DFT results

Crystal, Symmetry, Case, Theory, Remark, Result
Ba2LaFe3O9, P-3m1, +2% uniaxial strain along [11-20], DFT-LDA, -, average DOS within approximately ±0.4 eV of the Fermi level 0.342 states/eV per atom; spin polarization near the Fermi level -48.36 %; maximum local spin moment 2.592 Bohr magnetons; E_strained − E_unstrained 3.636 meV per atom; uniaxial tensile stress (negative in compression) 5.333 GPa
diopside (calcium magnesium metasilicate), -, -, r²SCAN, -, directional harmonic mean hole mass ⟨1/m_h*⟩⁻¹ 2.166 m₀
PtPdGe, I4̄m2, -, r2SCAN+rVV10, doubtful: it includes the strain energy of another functional's geometry, formation energy per atom -0.45 eV per atom
ZrNbTa2Si4, Pmmm, at 6 GPa, WC, -, average DOS within approximately ±0.2 eV of the Fermi level 0.454 states/eV per atom
LiMg₁₄Zr, Amm2, -, PET-OMat-S (machine-learned potential), -, formation energy per atom 0.03 eV per atom
YInAlN₃, Imm2, -, GGA-PBEsol, -, directional harmonic mean hole mass ⟨1/m_h*⟩⁻¹ 0.401 m₀
Au₃In₂Bi, C2/m, -, GGA-PBEsol, -, average DOS within approximately ±0.2 eV of the Fermi level 0.377 states/eV per atom
In₃GaP₄, R3m, -, r²SCAN, -, unit-cell edge length a 4.096 Å; unit cell dimension c 40.24 Å; mass per unit volume 4.585 g/cm3; average nearest-neighbor distance 2.479 Å
AlCl₃ (aluminum chloride), -, "2D form, +2% in-plane biaxial strain", HSE06@PBE, -, VBM depth below vacuum 9.06 eV
Ge₂STe, Cm, [100] axis strained uniaxially by -2.4%, GGA-PBE, -, E_strained − E_unstrained 1.283 meV per atom; uniaxial tensile stress (negative in compression) -0.712 GPa
BiMn₂ScO₆, R3, "(0001) biaxial strain, ε = -0.8%", HSE, -, maximum local spin moment 4.338 Bohr magnetons
Mn₃ZnC, Pm3̄m, -, SevenNet-l3i5 (machine-learned potential), -, atomic volume 11.6 A^3/atom